Computed values

According to rev-vdW-DF2, the elementary step Ru(OH)* + * → Ru* + OH* on Ru(10-15) has a Ru-O distance in the transition state (breaking bond) of 2.70 Å, a magnitude of the transition state's imaginary frequency (rigid slab) of 173 cm-1, a net Bader charge on the adsorbate in the transition state of -0.44 e and a zero-point correction to the forward barrier of -0.01 eV.